Calculated properties

a rhombohedral Al2O3(11-23)/rhombohedral CaCO3(10-14) junction was studied in r2SCAN+rVV10, where its ideal work of separation equals 1.62 J m⁻², its shortest interfacial contact distance equals 1.76 Å and its potential step due to the interface dipole equals -0.823 eV. Within r2SCAN+rVV10, Fm-3m SrF2(110) on I41/amd CaCrO4(101), fit 3 is found to have an ideal work of separation of 0.959 J m⁻², a shortest interfacial contact distance of 2.29 Å and a potential step due to the interface dipole of -0.210 eV. Within r2SCAN+rVV10, TiAl(101) on a HfO2(101) (tetragonal zirconia type) substrate (remark: this method failed a lab check: a work of adhesion's change between two substrates) is found to have an ideal work of separation of 1.62 J m⁻², a min(W_sep, 2γ_metal) of 1.62 J m⁻² and a contact angle of 102 °. Within r2SCAN+rVV10, Fm-3m CdF2(110) on P42/mnm MgF2(100), fit 2 is found to have an ideal work of separation of 0.721 J m⁻², a shortest interfacial contact distance of 1.92 Å and a potential step due to the interface dipole of -1.72 eV. Within r2SCAN+rVV10, a rock-salt LiF(100)/tetragonal SrTiN2(001) junction is found to have an ideal work of separation of 0.613 J m⁻², a shortest interfacial contact distance of 2.10 Å and a potential step due to the interface dipole of 0.390 eV. a trigonal La2O3(0001)/tetragonal SrWO4(112) junction was studied in r2SCAN+rVV10, where its ideal work of separation equals 1.19 J m⁻², its shortest interfacial contact distance equals 2.15 Å and its potential step due to the interface dipole equals -0.717 eV. Within r2SCAN+rVV10, a tetragonal AgAuF4(110)/orthorhombic BaNb2O6(010) junction is found to have an ideal work of separation of 0.948 J m⁻², a shortest interfacial contact distance of 2.27 Å and a potential step due to the interface dipole of -0.396 eV. Fm-3m LiF(100) on I4/mcm KN3(001), fit 2 was studied in r2SCAN+rVV10, where its ideal work of separation equals 0.213 J m⁻², its shortest interfacial contact distance equals 2.40 Å and its potential step due to the interface dipole equals 0.111 eV. Within r2SCAN+rVV10, a rhombohedral Al2O3(0001)/rhombohedral GeSb2Te4(0001) junction is found to have an ideal work of separation of 0.384 J m⁻², a shortest interfacial contact distance of 2.90 Å and a potential step due to the interface dipole of 0.692 eV. Within r2SCAN+rVV10, a cubic BAs(110)/cubic Sc2O3(110) junction is found to have an ideal work of separation of 1.82 J m⁻², a shortest interfacial contact distance of 1.47 Å and a potential step due to the interface dipole of 3.43 eV. Within r2SCAN+rVV10, a cubic PbTe(100)/cubic RuSi(110) junction, coincidence cell 3 is found to have an ideal work of separation of 1.30 J m⁻², a shortest interfacial contact distance of 2.53 Å and a potential step due to the interface dipole of -1.51 eV. a rhombohedral LiTaO3(11-20)/cubic LaAlO3(110) junction was studied in r2SCAN+rVV10, where its ideal work of separation equals 3.05 J m⁻², its shortest interfacial contact distance equals 1.88 Å and its potential step due to the interface dipole equals 0.571 eV. an orthorhombic MoO3(100)/L-Mg2NF(001) junction was studied in r2SCAN+rVV10, where its ideal work of separation equals 0.913 J m⁻², its shortest interfacial contact distance equals 2.06 Å and its potential step due to the interface dipole equals 2.92 eV. Within r2SCAN+rVV10, C2/m MgV2O6(10-1) on C2/m ZnV2O6(10-1) is found to have an ideal work of separation of 1.54 J m⁻², a shortest interfacial contact distance of 1.96 Å and a potential step due to the interface dipole of -0.477 eV. Within r2SCAN+rVV10, a hexagonal BN(0001)/rhombohedral AlF3(10-11) junction is found to have an ideal work of separation of 0.173 J m⁻², a shortest interfacial contact distance of 2.74 Å and a potential step due to the interface dipole of -0.161 eV. Within r2SCAN+rVV10, a fcc Au(111)/orthorhombic SnS(100) junction (remark: this method failed a lab check: work of separation) is found to have an ideal work of separation of 0.940 J m⁻².